DFT results

We ran HSE06 (relaxed in HSE06) on H interstitial in amorphous In-Al-O (In:Al = 2:1) (remark: a learned potential made the glass; probably too shallow; leaves out levels buried in the valence band) and found that its σ of the occupied KS level of H over sites, charge -1 is 0.19 eV.
We ran DD-PBE0 on H_i in a-Ga-Sn-Zn-O (Ga:Sn:Zn = 1:2:4) (remark: a learned potential made the glass; leaves out levels buried in the valence band) and found that its σ of the occupied KS level of H over sites, charge -1 is 0.34 eV.
We ran HSE06 (relaxed in HSE06) on H interstitial in amorphous In-Si-O (In:Si = 5:1) (remark: a learned potential made the glass; probably too shallow; leaves out levels buried in the valence band) and found that its σ of the occupied KS level of H over sites, charge -1 is 0.21 eV.